Calculations on the band of the antisymmetric Si-H stretch of SiH2 bonded to Cl and Si (one mode per cell) at the reacting site after the step SiH2Cl2(g) → SiH2Cl* + Cl* (at an adatom and the nearest rest atom (bare Si and bare Si)) on clean Si(111)-2×2 with adatoms (computational cell 1.5 nm² in area) with PBEsol (remark: not checked against measurements; the product may have lower forms; rough, from few k-points) yield a total in-plane IR intensity per cell (both components added) of 100 km/mol. Calculations on the band of the umbrella of CH3 bonded to N (4 modes per cell) at the reacting site after the step O-H* + SiMe2(NMe2)2 → O-SiMe(NMe2)2* + CH4 on amorphous SiO₂ with 4.1 OH/nm² (computational cell 1.5 nm² in area) with r²SCAN+rVV10 (remark: not checked against measurements; one small patch, and a learned potential made the glass; the product may have lower forms) yield an absolute IR intensity A per cell (E-field perpendicular to the surface) of 0.2 km/mol. With PBEsol, we obtain for the band of the Si-N stretch of NH2 bonded to Si (mixed with the motion of the slab's own bonds; 2 modes per cell) at the reacting site before the step N-MoF5* + NH3 → N-MoF4(NH2)* + HF (earlier: MoF6 binds at N-H and loses F as HF; one surface proton had also moved) on β-Si3N4(0001) with 6.0 NH2 and 6.0 NH per nm² (1.5 nm² cell) (remark: not checked against measurements) an absolute IR intensity A per cell (E-field perpendicular to the surface) of 14 km/mol.